DFT results

| formula | case | theory | remark | +1/0 CTL referenced to the VBM of amorphous In2O3 [eV] |
|---|---|---|---|---|
| O vacancy decorated with NH near the interface of amorphous HfO2 on amorphous In2O3 | 0.0 Å into the amorphous HfO2 from interface 1 | HSE06 | one site in one model; a metastable level; the glass itself may hold the carrier; this method missed its lab check | 0.81 |